Calculated properties

r²SCAN gives barium bromate (Ba(BrO3)2) (space group C2/c) (remark: without LO-TO splitting) a highest zone-center phonon of 828 cm-1.
r²SCAN gives LaRhAs (space group I4_1md) a superconducting temperature at other mu star (0.10) of 2.8 K and a superconducting temperature at other mu star (0.16) of 1.2 K.